Computed values

NiV₄B₄(100) surface (C2/m, No. 12), without spin polarization
functional: r²SCAN
specific surface energy: 4.06 J/m^2

BaLi₂SiS₄(101) surface (I-42m, No. 121)
functional: r²SCAN
specific surface energy: 0.59 J/m^2

YInAl (P63/mmc), (11-28) surface
functional: r²SCAN
specific surface energy: 1.06 J/m^2

PdF2-type cobalt(II) fluoride(221) surface
functional: r²SCAN
specific surface energy: 0.74 J/m^2

indium monoselenide(001) surface (Cc, No. 9)
functional: r²SCAN
specific surface energy: 0.11 J/m^2

GaZn₂CuS₄(103) surface (I-4, No. 82)
functional: r²SCAN
specific surface energy: 0.68 J/m^2

SnCdAgCs₄Sb(11-1) surface (Cm, No. 8)
functional: r²SCAN+rVV10
remark: may be polar
specific surface energy: 0.37 J/m^2

BePt₅Si₂(115) surface (P4/nmm, No. 129)
functional: r²SCAN
specific surface energy: 1.52 J/m^2

Ni₂BiO₄(210) surface (Fd-3m, No. 227)
functional: r²SCAN
specific surface energy: 0.76 J/m^2

TaZrYN₄(001) surface (Pnma, No. 62)
functional: GGA-PBEsol
specific surface energy: 1.66 J/m^2

AuAgNa₄(100) surface (I422, No. 97)
functional: r²SCAN
specific surface energy: 0.40 J/m^2

mercurous tungstate(101) surface (P2₁/c, No. 14)
functional: r²SCAN
specific surface energy: 0.30 J/m^2

4H-ZnS (P63mc), (11-20) surface
functional: r²SCAN
specific surface energy: 0.52 J/m^2

ScHfB4 (P6/mmm), (11-28) surface
functional: r²SCAN
specific surface energy: 3.02 J/m^2

TiSi₃₉C₄₀(001) surface (Pm, No. 6)
functional: r²SCAN
remark: may be polar
specific surface energy: 3.87 J/m^2

C15 Cr₂Zr(100) surface, without spin polarization
functional: GGA-PBEsol
specific surface energy: 2.98 J/m^2